According to r2SCAN meta-GGA, B2Co2Ta (P2_1/m, #11) has an unscreened Drude plasma frequency ħω_p of 3.21 eV, a minimum Drude plasma frequency over polarization directions of 2.71 eV, a first (lowest) plasmon energy of 22.16 eV, a solar energy absorption of an opaque layer of 43 %, a visible light transmittance of a 10 nm film of 20 % and a hyperbolic bandwidth of 0.00 eV.

At the r2SCAN meta-GGA level, PdPt3Al4 (R3) shows an unscreened Drude plasma frequency ħω_p of 3.03 eV, a minimum Drude plasma frequency over polarization directions of 2.83 eV, a first (lowest) plasmon energy of 21.27 eV, a quasi-static Q_LSPR (−ε_1/ε_2) at 633 nm of 0.07, a solar energy absorption of an opaque layer of 46 % and a visible light transmittance of a 10 nm film of 28 %.

According to r2SCAN meta-GGA, Pd2AgGa6 (C2/m) has an unscreened Drude plasma frequency ħω_p of 5.83 eV, a minimum Drude plasma frequency over polarization directions of 5.61 eV, a first (lowest) plasmon energy of 13.49 eV, a quasi-static Q_LSPR (−ε_1/ε_2) at 633 nm of 0.09, a solar energy absorption of an opaque layer of 34 % and a visible light transmittance of a 10 nm film of 14 %.

According to r2SCAN meta-GGA, HoTl (Pm-3m) has an unscreened Drude plasma frequency ħω_p of 4.63 eV, a first (lowest) plasmon energy of 11.20 eV, a quasi-static Q_LSPR (−ε_1/ε_2) at 633 nm of 0.21, a solar energy absorption of an opaque layer of 37 %, a visible light transmittance of a 10 nm film of 18 % and an average interband dielectric loss factor ε″ over the 800–2500 nm band of 36.

According to r2SCAN meta-GGA, Y3ScZn2 (Pmc21) has an unscreened Drude plasma frequency ħω_p of 1.35 eV, a minimum Drude plasma frequency over polarization directions of 1.25 eV, a first (lowest) plasmon energy of 12.71 eV, a quasi-static Q_LSPR (−ε_1/ε_2) at 633 nm of 0.13, a solar energy absorption of an opaque layer of 44 % and a visible light transmittance of a 10 nm film of 28 %.

According to r2SCAN meta-GGA, As2C2HfNb3 (P3m1, #156) has an unscreened Drude plasma frequency ħω_p of 3.92 eV, a minimum Drude plasma frequency over polarization directions of 3.86 eV, a first (lowest) plasmon energy of 21.48 eV, a quasi-static Q_LSPR (−ε_1/ε_2) at 633 nm of 0.01, a solar energy absorption of an opaque layer of 45 % and a visible light transmittance of a 10 nm film of 25 %.

At the r2SCAN meta-GGA level, BaCaAg2In2 (P-3m1) shows an unscreened Drude plasma frequency ħω_p of 3.55 eV, a minimum Drude plasma frequency over polarization directions of 1.90 eV, a first (lowest) plasmon energy of 9.41 eV, a quasi-static Q_LSPR (−ε_1/ε_2) at 633 nm of 0.50, a solar energy absorption of an opaque layer of 41 % and a visible light transmittance of a 10 nm film of 35 %.

At the r2SCAN meta-GGA level, AgMgPdSr (R3m, #160) shows an unscreened Drude plasma frequency ħω_p of 5.16 eV, a minimum Drude plasma frequency over polarization directions of 4.09 eV, a first (lowest) plasmon energy of 5.27 eV, a quasi-static Q_LSPR (−ε_1/ε_2) at 633 nm of 1.5, a solar energy absorption of an opaque layer of 30 % and a visible light transmittance of a 10 nm film of 54 %.

At the r2SCAN meta-GGA level, Sr2Pd2Cu15 (R-3m) shows an unscreened Drude plasma frequency ħω_p of 4.95 eV, a minimum Drude plasma frequency over polarization directions of 4.62 eV, a first (lowest) plasmon energy of 7.70 eV, a quasi-static Q_LSPR (−ε_1/ε_2) at 633 nm of 0.62, a solar energy absorption of an opaque layer of 31 % and a visible light transmittance of a 10 nm film of 32 %.

According to r2SCAN+rVV10, CIY (C2/m, #12) has an unscreened Drude plasma frequency ħω_p of 2.86 eV, a minimum Drude plasma frequency over polarization directions of 0.58 eV, a first (lowest) plasmon energy of 2.29 eV, a width of the transparency window above the plasmon of 0.35 eV, a solar energy absorption of an opaque layer of 61 % and a visible light transmittance of a 10 nm film of 87 %.

At the r2SCAN+rVV10 level, Ni2SnTe3 (P-3m1, #164) shows an unscreened Drude plasma frequency ħω_p of 3.97 eV, a minimum Drude plasma frequency over polarization directions of 3.33 eV, a first (lowest) plasmon energy of 17.55 eV, a quasi-static Q_LSPR (−ε_1/ε_2) at 633 nm of 0.46, a solar energy absorption of an opaque layer of 35 % and a visible light transmittance of a 10 nm film of 25 %.

According to r2SCAN meta-GGA, Y5Rh2Ag (I4/mcm) has an unscreened Drude plasma frequency ħω_p of 2.18 eV, a minimum Drude plasma frequency over polarization directions of 2.07 eV, a first (lowest) plasmon energy of 11.24 eV, a quasi-static Q_LSPR (−ε_1/ε_2) at 633 nm of 0.24, a solar energy absorption of an opaque layer of 41 % and a visible light transmittance of a 10 nm film of 30 %.